Computed values

## fluorinated m-HfO<sub>2</sub>(-111) with 18.3 F/nm², reaction Hf* + 4 F* + HCl(g) → Hf vacancy + HfF3Cl(g) + HF(g) at a top Hf atom (originally bonded to 6 F; already out on the surface, 6.3 Å from its lattice site), in a rebuilt form of the surface, 1.31 nm² cell
rev-vdW-DF2//r2SCAN+rVV10 results
remark: r2SCAN+rVV10 missed its lab check on which materials etch; the surface has many rebuilt forms, and lower ones may exist; the surface is metastable, as it has a lower form
ΔE<sub>overall</sub> per atom removed: 2.22 eV

## α-AlF3(01-12) at its fivefold site, reaction Al* + 3 F* + 3 Htfac(g) → Al vacancy + Al(tfac)3(g) + 3 HF(g) (tfac = trifluoroacetylacetonate) at a top Al atom (originally bonded to 5 F), 1.92 nm² cell
ωB97M-V//r2SCAN+rVV10 results
remark: r2SCAN+rVV10 missed its lab check on which materials etch
ΔE<sub>overall</sub> per atom removed: 3.96 eV

## β-ZrF4(100) with one added ZrF4 unit, reaction Zr* + 4 F* + 2 CH3CN(g) → ZrF4(CH3CN)2(g) at the added Zr atom (originally bonded to 6 F), 1.54 nm² cell
RPBE//r2SCAN+rVV10 results
remark: not checked against measurements
ΔE<sub>overall</sub> per atom removed: -0.83 eV

## (10-10)-oriented LaCl<sub>3</sub> surface, reaction La* + 3 Cl* + 2 H(Me2amd)(g) → La vacancy + LaCl(Me2amd)2(g) + 2 HCl(g) (Me2amd = N,N'-dimethylacetamidinate) at a top La atom (originally bonded to 8 Cl), 1.96 nm² cell
r2SCAN+rVV10 results
remark: this method missed its lab check on which materials etch
ΔE<sub>overall</sub> per atom removed: 5.69 eV

## GaF3(01-12) with one added GaF3 unit, reaction Ga* + 3 F* + 3 CH3OH(g) → Ga(OCH3)3(g) + 3 HF(g) at the added Ga atom (originally bonded to 6 F), 2.01 nm² cell
r2SCAN+rVV10 results
remark: this method missed its lab check on which materials etch
ΔE<sub>overall</sub> per atom removed: 3.81 eV

## β-ZrF<sub>4</sub> (-111) facet, reaction Zr* + 4 F* + 4 HNMe2(g) → Zr vacancy + Zr(NMe2)4(g) + 4 HF(g) at a top Zr atom (originally bonded to 6 F), 1.80 nm² cell
rev-vdW-DF2//r2SCAN+rVV10 results
remark: r2SCAN+rVV10 missed its lab check on which materials etch
ΔE<sub>overall</sub> per atom removed: 6.73 eV